Task: estimate the DFT (r2SCAN) result for Cs2CoS2F (space group P-3m1) (+0.75% uniaxial strain along [0001]).
Answer: min. optical phonon freq. at Γ (imag. as negative) 48.63 cm-1, direction-averaged optical dielectric constant 6.839 and orientationally averaged refractive index in the long-wavelength limit 2.615